Calculated properties

wurtzite CdS (P63mc), Ag_i by DD-RSH-CAM → d_NN(Ag–S) at q = +1 2.65 Å
α-cristobalite SiO2(101) slab bearing 4.9 single silanols (≡Si-OH) per square nanometer of surface, band of the torsion of OH bonded to Si (one mode per cell) at the reacting site after the step O-HfBr3* + H → O-HfBr2* + HBr (earlier: HfBr4 binds at O-H and loses Br as HBr), 1.6 nm² cell by DFT-PBEsol (remark: not checked against measurements; the product may have lower forms) → absolute IR intensity A per cell (E-field perpendicular to the surface) 2.0 km/mol
a-InGaO (In:Ga = 2:1), In atom (bonded to 5 O; to 6 O without the defect; 3.51 Å from the defect) at interstitial H (charge -1; as a hydroxyl; nearest metals In at 2.5 Å, In at 2.6 Å, In at 2.7 Å, Ga at 2.8 Å and Ga at 3.1 Å) by DFT-r2SCAN (remark: not checked against measurements; a learned potential made the glass; metals trap two of the electrons, and in HSE06 such forms are almost never as stable as charge +1; includes a lasting rearrangement of the glass; without the cell's charged background, about 0.2 eV higher per unit of positive charge; with the core hole its sign may differ) → initial-state In 1s core-level binding energy shift relative to the In average in the defect-free film 0.17 eV, ΔE_B(In 1s, initial state) with respect to the same site in the defect-free cell 0.39 eV
Ti adatom on Fe(100) by transition-state theory on RPBE (remark: the same calculation in r2SCAN+rVV10 missed its lab check on barriers; a lower route may have been missed; functionals disagree on its spin; the prefactor is assumed, and may be tenfold off) → exchange frequency per pathway with a surface atom at 25 °C 0.016 s⁻¹, exchange frequency per pathway with a surface atom at 100 °C 13 s⁻¹, exchange frequency per pathway with a surface atom at 250 °C 27000 s⁻¹, exchange frequency per pathway with a surface atom at 400 °C 1.9e+06 s⁻¹
4H-SiC, Si-site Ge complexed with Si-site vanadium, 4H polytype, charge 0, spin 1/2, on the hexagonal site of Si and the quasi-cubic site of Si, about Cs symmetry, nucleus: Si with 4 C at 1.87 to 1.89 Å, 3.05 Å from the atom with the most spin, mean of 2 alike by DD-PBE0 on HSE06 geometries (remark: the isotropic part lacks core polarization) → ²⁹Si isotropic hf coupling (A_xx + A_yy + A_zz)/3 -29.9 MHz, axial component b of the ²⁹Si hyperfine tensor (A∥ = a + 2b) -1.63 MHz
cubic Ta (Im-3m), Y dissolved by optB86b-vdW on r²SCAN geometries (remark: the same calculation in r2SCAN missed its lab check on differences between solutes; may not be converged with the cell's size; this route is in doubt) → Q_vac (equilibrium, from the most stable site) 3.15 eV
rutile GeO2 (P42/mnm), Ru on Ge's site, net spin 2 μB at charge 0 and 1 μB at charge -1 by DFT-HSE06 (remark: such energies were too low in their lab check) → vertical photoluminescence energy for electron capture at charge 0 0.13 eV, E_abs for electron photoemission to the conduction band from q = -1 (vertical) 1.61 eV, vertical emission energy for recombination of a valence band hole with the defect in charge state -1 2.16 eV, vertical photoionization energy for hole emission from charge state 0 3.65 eV
bare Ni(111), surface Ni atom (bonded to 9 Ni, and to N of the adsorbate; 0.1 Å above the adsorbate-free surface's top heavy atom; one of 2 alike) beside the adsorbed product of the step N2H4 → NHNH2* + H* (N2H4 dissociates at a bond to H), coverage 1.20 per nm² by PBEsol ΔSCF on r²SCAN+rVV10 geometries (remark: the product may have lower forms; about the mean of a spin-split line) → Ni 2p3/2 relative binding energy (substrate line set to zero) -0.03 eV
polar orthorhombic (Pca21) HfO2 with Tm on 12.5% of the cation sites and compensating vacancies on 3.12% of the O sites, stress-free, one quasi-random Hf28Tm4O62 cell, uniform polarization reversal with oxygen crossing the cation planes, through Pbcm by r²SCAN+rVV10 → mean anion displacement relative to the cations 0.754 Å, average dynamical charge per anion along the switching path -2.02 e
wurtzite Al0.67Sc0.33N with Ca on 4.17% of the cation sites and Hf on 4.17% of the cation sites, stress-free, one quasi-random Al28Sc16Hf2Ca2N48 cell by DFT-r2SCAN → static dielectric tensor component ε_11 = ε_22 at constant strain (3 ∥ c) 9.84, static relative permittivity ε_r along c at constant strain 13.50
otherwise clean (10-10)-oriented InN surface, reaction NH3(g) + Cl* → NH2* + HCl(g) (exchange with a surface group; the molecule's H atom bonds to the surface group's Cl atom, and the rest of the molecule stays on the surface) at a surface In atom, a neighbouring N bears H, 1.61 nm² cell by r²SCAN+rVV10 (remark: not checked against measurements) → pre-reaction adsorption energy, negative when bound -1.72 eV, E(separated products) − E(separated reactants) 0.98 eV
homogeneous gas-phase protolytic reaction between TaClF4 and HCl producing TaCl2F3 and HF by CCSD(T)//ωB97X-D3(BJ) (remark: the same calculation in ωB97M-V missed its lab check on transition metals' reaction enthalpies) → enthalpy change from reactants to products at 298 K 30.5 kJ mol⁻¹
gaseous IrF3(OH), name: trifluoro(hydroxo)iridium by binary-encounter-Bethe (BEB) theory on Hartree-Fock orbitals with an ωB97M-V threshold (remark: not checked against measurements; its ionization threshold is unsure) → total cross section for ionization by electron impact at 12 eV 0.0110 Å²
surface step Mo(CH2CHCH2)4* + O* → Mo(CH2CHCH2)3* + CH2CH(CH2)O* on an Mo(110) slab carrying 9.1 preadsorbed O atoms per nm², 1.75 nm² cell by harmonic transition-state theory on optB88-vdW//rev-vdW-DF2 (remark: the same calculation in rev-vdW-DF2 missed its lab check on clean surfaces' barriers; the barrier may be far too high, as the path may not begin at the reactant's lowest pose; the path's real top is probably higher; only an estimate, as no saddle converged; may be too fast, as any rise to the separated fragments isn't counted) → 200 °C forward rate constant per site at unit coverages, log10(k/s⁻¹) -14.0, 300 °C forward rate constant per site at unit coverages, log10(k/s⁻¹) -9.1, 400 °C forward rate constant per site at unit coverages, log10(k/s⁻¹) -5.7
H2* on Ru(0001) bearing 3.1 pre-adsorbed N,N′-dimethylacetamidinate (Me-amd) ligands per nm², 1.59 nm² cell, Me-amd: N,N'-dimethylacetamidinate by r²SCAN+rVV10//rev-vdW-DF2 (remark: the same calculation in rev-vdW-DF2 missed its lab check on clean surfaces; an adsorbed state may be short-lived) → adsorption energy ΔE_ads (exothermic negative) -0.50 eV
C2H6* → C2H5* + H* on D0₂₃-ZrAl3(110), Al-terminated by rev-vdW-DF2 (remark: not checked against measurements) → ΔE_rxn (species adsorbed separately) 0.17 eV
POF3/Rh(100) by optB88-vdW//rev-vdW-DF2 (remark: the same calculation in rev-vdW-DF2 missed its lab check on binding energies) → Gibbs free energy change on adsorption (harmonic) at 200 °C and 10 Pa 0.40 eV, Gibbs free energy change on adsorption (harmonic) at 300 °C and 10 Pa 0.65 eV, Gibbs free energy change on adsorption (harmonic) at 400 °C and 10 Pa 0.90 eV
a-InZnO (In:Zn = 1:5), Zn atom (bonded to 4 O; 3.81 Å from the defect) at interstitial H (charge -1; as H on metal; nearest metals Zn at 1.7 Å, Zn at 1.8 Å, Zn at 2.2 Å, Zn at 2.7 Å and Zn at 2.7 Å) by DFT-r2SCAN (remark: such values missed their lab check; a learned potential made the glass; usually not the lowest form at this charge) → C_Q (e²qQ/h) of ⁶⁷Zn 17.3 MHz, electric field gradient asymmetry parameter 0.05
amorphous In-Ga oxide (In:Ga = 1:5), O atom (bonded to 1 In and 2 Ga; 3.73 Å from the defect) at an O vacancy with one H 2.2 Å away (charge -1; as H on metal; the missing O was bonded to 3 Ga; the metals nearest to the vacant site are Ga at 1.5 Å, Ga at 1.6 Å, Ga at 2.2 Å, In at 3.2 Å and Ga at 3.4 Å) by DFT-r2SCAN (remark: such values missed their lab check; a learned potential made the glass; metals trap two of the electrons, and in HSE06 such forms are almost never as stable as charge +1) → ¹⁷O QCC (C_Q) 6.74 MHz, electric field gradient asymmetry parameter 0.26
ferroelectric Pca2_1 Hf0.5Zr0.5O2(001) film sandwiched between W(110) electrodes under short-circuit conditions, 8 cation planes thick, ordered alloy, bcc W strained to fit the film, abrupt single-domain model, polarization counted from cubic fluorite, with Sc in place of all the outermost cations and 1/2 O removed for each outermost cation at its top interface, polarized away from the top interface, at the interface that the polarization points toward by r²SCAN+rVV10 (remark: not checked against measurements) → areal density of Hf(film)–W(electrode) contacts 15.1 per nm², d_min(Hf_film–W_electrode) 2.87 Å, mean separation of film Hf and electrode W atoms in contact across the interface 3.32 Å
IrSi (Pnma), free-standing 1.94 nm thick (100) film, 21 atomic layers, both faces Si-terminated and cut 1.00 Å above the next Ir layer by PBEsol on rescaled r²SCAN geometries → density of states at the Fermi level 0.427 states/(eV atom)
As-doped InGaZnO4 (R3m, 11.1% of Ga sites substituted, 1.4×10²¹ cm⁻³), crystal with Ga and Zn in separate layers, periodic array of neutral dopants, at the undoped r2SCAN lattice, site symmetry m by DFT-r2SCAN (remark: not checked against measurements; another form is close in energy, and other methods may prefer it) → average relative change in lattice parameter for an unconstrained cell 0.348 %, (c − c₀)/c₀ expected on cell optimisation 0.220 %, lattice strain perpendicular to the c axis upon cell relaxation 0.412 %, lattice strain Δa/a_0 normalised by the number of dopant atoms per unit volume 2.55 Å³, calculated strain-only band gap change ΔE_g on doping -0.037 eV
HfS2, P-3m1 phase, with 4.17% of Hf replaced by Nb (6.2 × 10^20 cm^-3), bulk layered crystal, periodic array of neutral dopants, at the undoped r2SCAN+rVV10 lattice, site symmetry 2/m, no spin-orbit coupling by r²SCAN on r²SCAN+rVV10 geometries (remark: not checked against measurements; another form is close in energy, and other methods may prefer it) → calculated centre of gravity of the majority-spin impurity band in the band gap above the top of the valence band 0.77 eV, calculated lower edge of the majority-spin in-gap impurity band relative to the VBM 0.71 eV, calculated top of the majority-spin in-gap impurity band relative to the VBM 0.81 eV, majority-spin in-gap impurity band (IB) filling factor 100 %, Nb contribution to the majority-spin impurity band in the band gap 59 %, fraction of the majority-spin in-gap impurity band localized on the nearest neighbors of Nb 17 %
hydroxylated monoclinic HfO2(001), with 7.6 bridging OH per nm², surface Hf atom (bonded to 6 O, and to F of the adsorbate; 1.5 Å below the adsorbate-free surface's top heavy atom) beside reacted MoF6 (split into F5MoO (with O from the slab, on Hf) and F (on Hf)), coverage 0.95 per nm² by r²SCAN ΔSCF on r²SCAN+rVV10 geometries (remark: its lab check passed, but had no case like this; its calibration, in a metal, may not carry over; other products may be lower; less sure for a transition metal in a compound) → Hf 4f7/2 BE (vs. E_vac of the adsorbate-free surface, one-point calibration to experiment) 21.95 eV
reactant complex of the gas-phase reaction Mo(cyclo[CH2CHCHCHCHCHCH])(CO)2 + Si(OH)(NH2)3 → MoH(cyclo[CH2CHCHCHCHCHCH])(OSi(NH2)3)(CO)2, singlet; second reactant: a molecular model of a silanol on nitride; surface modeled: silicon nitride by PBE0-D3(BJ)//ωB97X-D3(BJ) (remark: not checked against measurements) → ΔH_298 with respect to the isolated reactants -135.9 kJ mol⁻¹
monoclinic ZrO2, Zn_Zr, net spin 2 μB at charge +2 and 1 μB at charge +1 by HISS (remark: the same atoms are lower as another defect; one charge is never the lowest (negative U); such values missed their lab check) → reorganisation energy λ for q = +2, starting at the q = +1 equilibrium geometry 1.53 eV, Huang–Rhys factor in charge state +2, starting from the geometry of charge state +1 55, effective vibrational quantum ħΩ at charge +2 along the generalized coordinate Q between charge states +2 and +1 24 meV, reorganisation energy λ for q = +1, starting at the q = +2 equilibrium geometry 1.58 eV, Huang–Rhys factor in charge state +1, starting from the geometry of charge state +2 57, effective vibrational quantum ħΩ at charge +1 along the generalized coordinate Q between charge states +2 and +1 24 meV
tetragonal perovskite BaTiO3, Ir_Ti, with the pure elements as reservoirs by rev-vdW-DF2 with HSE06 band edges (remark: the perfect host is probably unstable at 0 K; not checked against measurements) → defect formation energy with E_F halfway between the VBM and CBM 7.64 eV, thermodynamically stable charge state at E_F = E_VBM + E_g/2 0.00 e
a-GaZnO (Ga:Zn = 1:5), O atom (bonded to 4 Zn at 1.96 to 2.05 Å) (the higher in coupling of 2 such), defect-free, quenched sample 6 by HSE06 on r²SCAN geometries (remark: such values missed their lab check; a learned potential made the glass) → ¹⁷O QCC (C_Q) -2.07 MHz
aqueous-phase scission of the indium–nitrogen bond in InCl2(H2O)-NHIn(OH)2(H2O) (a molecular model for InN) by HF, 3 further explicit waters, etchant at 1 mol/L, a path on which the metal first binds the new group by r²SCAN-D4/SMD//B3LYP-D4 (remark: this method missed its lab check; the metal has fewer neighbors than in many solids, so may react far more easily than its film; the metal may hold too few waters; ωB97M-V's barriers on metals are below measured ones; forms with a further bridge, which can be much lower, were left out) → effective activation Gibbs energy at 25 °C (maximum rise above the lowest preceding minimum, reactants included) 53.6 kJ mol⁻¹, lg(k/s⁻¹) per bond from Eyring theory at 25 °C and c(etchant) = 1 mol/L 3.4
reaction Ni(CH2CHCH2)(Cp)* → Ni(CH2CHCH2)* + (Cp)* on Al/Ni-terminated NiAl(110) precovered with 12.8 Al per nm², 0.94 nm² cell by harmonic transition-state theory on rev-vdW-DF2 (remark: this method missed its lab check on clean surfaces' barriers; the surface itself rearranges; the barrier may be far too high, as the path may not begin at the reactant's lowest pose; the saddle has no imaginary mode on a rigid slab; DFT didn't follow the whole path) → log10 of the rate constant of the forward reaction in s⁻¹ at 200 °C 0.3, log10 of the rate constant of the forward reaction in s⁻¹ at 300 °C 2.4, log10 of the rate constant of the forward reaction in s⁻¹ at 400 °C 3.8, common logarithm of the rate constant of the back reaction in s⁻¹ per site, at 300 °C and unit coverages -8.0
chlorine loss from adsorbed Si2Cl6 (Si2Cl6* → SiCl2SiCl3* + Cl*) on the Si/Ti-terminated C54-TiSi2(131) slab with bulk axes a < b < c by harmonic transition-state theory on r²SCAN+rVV10//rev-vdW-DF2 (remark: the same calculation in rev-vdW-DF2 missed its lab check on barriers; the saddle is mainly another motion than the bond's breaking) → log10 of the rate constant of the forward reaction in s⁻¹ at 200 °C 10.5, log10 of the rate constant of the forward reaction in s⁻¹ at 300 °C 10.8, log10 of the rate constant of the forward reaction in s⁻¹ at 400 °C 11.0, common logarithm of the rate constant of the back reaction in s⁻¹ per site, at 300 °C and unit coverages -12.1, log10 of the reactive sticking coefficient at 300 °C 0.0
amorphous mixed oxide of indium, gallium and zinc in the atomic proportions 2:1:3, O atom (bonded to 1 In and 3 Zn; 1.91 Å from the defect) at interstitial H (charge +1; as a hydroxyl; nearest metals Zn at 2.4 Å, Zn at 2.4 Å, In at 2.5 Å, In at 2.6 Å and In at 2.7 Å) by DFT-r2SCAN (remark: such values missed their lab check; a learned potential made the glass) → ¹⁷O QCC (C_Q) -3.58 MHz, electric field gradient asymmetry parameter 0.57